Cu₂MnSnTe₄ (I4̄2m)
functional: DFT (r2SCAN)
largest local moment: 4.35 μB
saturation magnetic polarisation Js: 0.00 T

MgAl₂H₈ (P2)
functional: G0W0@r²SCAN, before the exciton
calculated QP gap Eg (G₀W₀, no e–h interaction): 6.15 eV

ErHg (Pm3̄m)
functional: DFT (PBE)
mass density: 12.16 g/cc
E_compound − E_competing phases: -198 meV per atom
density of states at the Fermi level: 0.81 per eV per atom

ZrMn₃FePt₅ (Pm)
functional: DFT (r2SCAN)
volume per atom: 15.3 A^3/atom

BaCrSe₃ (P2₁)
functional: r²SCAN+rVV10
formation energy per atom: -1.37 eV/atom

NbNi₃Zn₂Sb₃ (Imm2)
functional: DFT (PBE)
mass density: 7.91 g/cc
E_compound − E_competing phases: -1 meV per atom
atomization energy per atom: 3.77 eV/atom
density of states at the Fermi level: 0.09 per eV per atom

Cs₂MoBr₄ (P4/mmm)
functional: r²SCAN+rVV10
mass density: 4.50 g/cc
E_compound − E_competing phases: 155 meV per atom
atomization energy per atom: 3.30 eV/atom

S (R-3)
functional: diffusion Monte Carlo on cohesion (with LDA's fixed nodes, against r²SCAN+rVV10)
cohesive energy correction ΔE_coh from diffusion quantum Monte Carlo: -0.21 eV/atom

K₂PoO₃ (P6₃)
functional: HSE06 with spin-orbit coupling
offset of the lowest direct bandgap above the fundamental bandgap (HSE06 hybrid functional with spin–orbit interaction): 0.22 eV
HSE06 band gap reduction due to spin-orbit coupling: 0.42 eV

Rh₃HgPbS₂ (R3̄m)
functional: DFT (r2SCAN)
formation energy per atom: -0.39 eV/atom

Rb₂AgHgF₆ (I4/mmm)
functional: DFT (r2SCAN)
mass density: 5.47 g/cc
E_compound − E_competing phases: 10 meV per atom
atomization energy per atom: 3.12 eV/atom

Cs₂PbVCl₆ (Fm3̄m)
functional: DFT (PBE)
largest local moment: 2.43 μB
saturation magnetic polarisation Js: 0.00 T
ferromagnetic stabilization energy relative to the lowest competing magnetic order: 0.0 meV per magnetic atom

CsAuHg (F4̄3m)
functional: DFT (PBE)
volume per atom: 53.3 A^3/atom

KAc(SO₄)₂ (P4̄2m)
functional: hybrid DFT (HSE06)
calculated bandgap energy: 7.13 eV

Cs₄Sb₂O₅ (Cm)
functional: hybrid DFT (HSE06)
calculated smallest direct gap: 3.81 eV

ZnCrS₂ (Pm)
functional: DFT (r2SCAN)
calculated bandgap energy: 0.00 eV